Computed values

Q: What does DFT (r2SCAN) give for pyrochlore In2Mn2O7?
A: The mass per unit volume is 6.53 g/cm³, the ΔE vs. competing phases is -15 meV/atom and the atomization energy per atom is 4.78 eV/atom.

Q: What does rev-vdW-DF2 give for orthorhombic IrPSe (Pca21)?
A: The mass per unit volume is 10.03 g/cm³ and the ΔE vs. competing phases is -131 meV/atom.
In the lab, IrPSe (pyrite-type derivative) shows a density of 10.3 g/cm³ (298 K, ordered, X-ray density).

Q: What does r2SCAN+U give for monoclinic F6MnSn2 (C2/c)?
A: The mass per unit volume is 3.28 g/cm³ and the ΔE vs. competing phases is 44 meV/atom.

Task: estimate the DFT (r2SCAN) result for LuPb3 (Pmmn).
Answer: mass per unit volume 11.67 g/cm³, ΔE vs. competing phases 75 meV/atom, atomization energy per atom 3.38 eV/atom and DOS at E_F 0.52 per eV per atom